First-principles data

- copper indium sulfide(11-20) slab in R3m, thickness t = 9.7 Å: LDA electron affinity χ 4.83 eV [measured: CuInS2 (chalcopyrite, I-42d): electron affinity 4.04 eV]
- CuIn<sub>3</sub>La<sub>3</sub>Pd<sub>2</sub> in P-62m: HSE06 calculated electronic band gap 0.00 eV
- silicon(110) slab in P2<sub>1</sub>/m, H-terminated 9.7 Å slab: r2SCAN surface energy referenced to the bulk and molecular H<sub>2</sub> 0.079 J/m^2
- iron tetraboride(10-10) slab in P6<sub>3</sub>/mmc, thickness t = 4.9 Å: PBEsol magnetic moment 0.06 Bohr magnetons per atom
- O<sub>8</sub>P<sub>2</sub>SnSr in P-3, neutral O vacancy (2-fold site), 36-atom cell, chemical potentials of the pure elements: SevenNet-0 (machine-learned potential) E<sub>f</sub> 4.25 eV
- Sb<sub>4</sub>Y<sub>2</sub>Zn in P-4m2, Sn-for-Sb substitution (site 3 of 3), substituted fraction x = 1/16: N12 DOS within ~0.4 eV of E<sub>F</sub> 0.343 states/eV per atom
- Cu3Au-type Ni<sub>3</sub>Pt: r2SCAN-L DOS within ~0.4 eV of E<sub>F</sub> 1.339 states/eV per atom, near-E<sub>F</sub> spin polarization -60.63 %, maximum spin magnetic moment on a single atom 0.749 Bohr magnetons
- Ag7Al in P4/mmm, neutral Al vacancy, 32-atom cell: r2SCAN avg. 1NN radial relaxation around the defect (+ outward, − inward) -0.006 Å, largest host-atom relaxation distance 0.025 Å
- V2GaC in P63/mmc, Mn substituting for Ga, 1 in 8: PBEsol DOS within ~0.4 eV of E<sub>F</sub> 0.567 states/eV per atom, near-E<sub>F</sub> spin polarization -1.54 %, net spin magnetization integrated over the cell 2.096 Bohr magnetons, maximum spin magnetic moment on a single atom 2.827 Bohr magnetons
- Al<sub>3</sub>Ca<sub>3</sub>Ge<sub>2</sub>Zn(10-10) slab in P-62m, thickness t = 18.1 Å: optB88-vdW E<sub>surf</sub> 0.97 J/m^2
- LiMgBN2 in I-4m2, O substituting for N, 1 in 18: r2SCAN calculated largest gap near E<sub>F</sub> 2.729 eV, calculated gap between the highest occupied and lowest unoccupied levels 0.000 eV
- WV3Se8 in Cm, sheet, 1 layer: HSE06+D3(BJ) maximum spin magnetic moment on a single atom 1.431 Bohr magnetons
- Bi<sub>2</sub>Pd<sub>2</sub>Sr in P-1, Mg-for-Bi substitution (5-fold site), substituted fraction x = 1/12: r2SCAN energy of substitution 0.52 eV
- MgPbSe<sub>3</sub>Sn(11-20) slab in P3m1, thickness t = 4.1 Å: r2SCAN electron affinity χ 3.01 eV
- InPd<sub>2</sub>Tm<sub>2</sub> in P4/mbm: r2SCAN DOS within ~0.2 eV of E<sub>F</sub> 1.391 states/eV per atom, near-E<sub>F</sub> spin polarization -65.77 %, maximum spin magnetic moment on a single atom 1.637 Bohr magnetons
- Sn3GeS3Se5 in P3m1, Cr substituting for Sn (site 2 of 3), 1 in 12: PBEsol (remark: doubtful: it includes the strain energy of another functional's geometry) energy of substitution -0.21 eV
- double perovskite lanthanum zinc titanate(010) slab, thickness t = 11.2 Å: HSE06 average nearest-neighbour interatomic distance 2.023 Å, film thickness (nucleus to nucleus) 10.38 Å, minimum interatomic distance 1.811 Å
- Y5S6 in C2/m: r2SCAN E<sub>form</sub> -2.39 eV/atom
- ordered LaPtSi<sub>0.5</sub>Ge<sub>1.5</sub> in Amm2: PBEsol K<sub>0</sub> 113 GPa
- CuSc<sub>3</sub>(010) slab in Immm, thickness t = 9.5 Å: LDA E<sub>vac</sub> − E<sub>F</sub> 3.43 eV
- silver thioarsenate in Pmn2<sub>1</sub>, Cr-for-Ag substitution (site 2 of 2), substituted fraction x = 1/12: HSE06 calculated gap between the highest occupied and lowest unoccupied levels 0.000 eV
- AlCa<sub>4</sub>Zn(110) slab in P4/mmm, thickness t = 5.2 Å: HSE06 E<sub>vac</sub> − E<sub>F</sub> 2.79 eV
- Au2Ag7 in P-62m, (10-10) surface, 13.7 Å film: HSE06 calculated electronic band gap 0.00 eV
- InSe<sub>3</sub>Y in R3c: PBEsol E<sub>form</sub> -1.14 eV/atom